product-side complex in the gas-phase protolytic ligand exchange RhClI2 + HI → RhI3 + HCl, singlet state | ωB97X-D3(BJ) (remark: a ground state's spin is unsure) | molar entropy at 298 K and 1 bar referenced to the isolated reactants: -137.4 J/(mol K)
product-side complex in the gas-phase protolytic ligand exchange Hf(CH3O)4 + CH3SH → Hf(CH3O)3(CH3S) + CH3OH, singlet state | ωB97X-D3(BJ) | molar entropy at 298 K and 1 bar referenced to the isolated reactants: -156.9 J/(mol K) | Hirshfeld partial charge summed over the first reactant's atoms: 0.05 e
reactant complex (RC) of the oxidative addition RuCl2(CO)2(g) + CH3OH(g) → RuH(CH3O)Cl2(CO)2(g), singlet state | ωB97X-D3(BJ) | molar entropy at 298 K and 1 bar referenced to the isolated reactants: -161.2 J/(mol K) | Hirshfeld partial charge summed over the first reactant's atoms: -0.19 e
exit-channel complex of the gas-phase TaF5 + GeH4 → TaHF4 + GeH3F ligand exchange, singlet state | ωB97X-D3(BJ) | molar entropy at 298 K and 1 bar referenced to the isolated reactants: -125.9 J/(mol K) | Hirshfeld partial charge summed over the first reactant's atoms: -0.22 e
association complex formed by Ta(CH3)2I3 and Al(CH3)3 in the gas phase before they exchange ligands to yield Ta(CH3)3I2 and Al(CH3)2I, singlet state | ωB97X-D3(BJ) | molar entropy at 298 K and 1 bar referenced to the isolated reactants: -164.9 J/(mol K) | Hirshfeld partial charge summed over the first reactant's atoms: 0.25 e
entrance-channel complex of the protolysis YCl3(g) + (CH3)3CNH2(g) → Y((CH3)3CNH)Cl2(g) + HCl(g), singlet state | ωB97X-D3(BJ) | molar entropy at 298 K and 1 bar referenced to the isolated reactants: -159.9 J/(mol K) | Hirshfeld partial charge summed over the first reactant's atoms: -0.35 e
product complex (PC) for the silylation Co(CH2CHCH2)(CO)3(g) + SiHCl3(g) → Co(SiCl3)(CO)3(g) + CH3CHCH2(g), singlet state | ωB97X-D3(BJ) | molar entropy at 298 K and 1 bar referenced to the isolated reactants: -173.0 J/(mol K) | Hirshfeld partial charge summed over the first reactant's atoms: 0.08 e
intermediate of the gas-phase protolysis WH2Cp2 + PH3 → WH(PH2)Cp2 + H2, singlet state, reacting bonds present: old W–H and new W–P only | ωB97X-D3(BJ) | molar entropy at 298 K and 1 bar referenced to the isolated reactants: -141.3 J/(mol K) | internuclear distance R(W–H) of the additional bond between the two reactant fragments: 1.68 Å | Mayer bond order of the additional W–H bond between the two reactants: 0.87 | Hirshfeld partial charge summed over the first reactant's atoms: 0.29 e